Simulation summary

We ran rev-vdW-DF2 on SiH3SiHSiH3(ads) → SiH3SiH(ads) + SiH3(ads) on C49-TiSi2(021) (Si termination, a < c < b) (remark: the saddle has no imaginary mode on a rigid slab) and found that its Si-Si distance in the transition state (breaking bond) is 2.67 Å, its net Bader charge on the adsorbate in the transition state is -0.52 e and its zero-point correction to the forward barrier is -0.04 eV. We ran rev-vdW-DF2 on decomposition of surface-bound SiH3SiH to SiH3* and SiH* on Ru/Si-terminated CsCl-type RuSi (110) and found that its Si-Si distance in the transition state (breaking bond) is 4.07 Å, its magnitude of the transition state's imaginary frequency (rigid slab) is 58 cm-1, its net Bader charge on the adsorbate in the transition state is 0.31 e and its zero-point correction to the forward barrier is -0.03 eV. We ran rev-vdW-DF2 on the reaction Si2* → 2 Si* on Si-terminated CoSi2(111) and found that its Si-Si distance in the transition state (breaking bond) is 2.98 Å, its magnitude of the transition state's imaginary frequency (rigid slab) is 84 cm-1, its net Bader charge on the adsorbate in the transition state is 0.43 e and its zero-point correction to the forward barrier is -0.02 eV. When Ru(0001): Si2* → 2 Si* is calculated with rev-vdW-DF2, the Si-Si distance in the transition state (breaking bond) is 3.73 Å, the magnitude of the transition state's imaginary frequency (rigid slab) is 75 cm-1, the net Bader charge on the adsorbate in the transition state is 0.93 e and the zero-point correction to the forward barrier is 0.00 eV. When Si2Cl6* → 2 SiCl3* on Co/Si-terminated CoSi(100) is calculated with rev-vdW-DF2, the Si-Si distance in the transition state (breaking bond) is 2.94 Å, the magnitude of the transition state's imaginary frequency (rigid slab) is 69 cm-1, the net Bader charge on the adsorbate in the transition state is -0.73 e and the zero-point correction to the forward barrier is -0.04 eV. When the splitting of SiH3SiHSiH3* into SiH3SiH* and SiH3* on the silicon-terminated (021) face of ZrSi2 (c the shortest axis, b the longest) is calculated with rev-vdW-DF2 (remark: an earlier saddle may be higher), the Si-Si distance in the transition state (breaking bond) is 3.15 Å, the magnitude of the transition state's imaginary frequency (rigid slab) is 140 cm-1, the net Bader charge on the adsorbate in the transition state is -0.48 e and the zero-point correction to the forward barrier is -0.04 eV. When the reaction Si2* → 2 Si* on Si-terminated Mo3Si(110) is calculated with rev-vdW-DF2, the Si-Si distance in the transition state (breaking bond) is 3.65 Å, the magnitude of the transition state's imaginary frequency (rigid slab) is 112 cm-1, the net Bader charge on the adsorbate in the transition state is -0.24 e and the zero-point correction to the forward barrier is -0.01 eV. When Si2H6* → 2 SiH3* on O-precovered Mo(110) (8.0 O/nm²) (surface cell area 1.12 nm²) is calculated with rev-vdW-DF2 (remark: the layer rearranges into a higher form than its reference, and a lower one may exist), the Si-Si distance in the transition state (breaking bond) is 3.44 Å, the magnitude of the transition state's imaginary frequency (rigid slab) is 122 cm-1, the net Bader charge on the adsorbate in the transition state is -0.50 e and the zero-point correction to the forward barrier is 0.00 eV.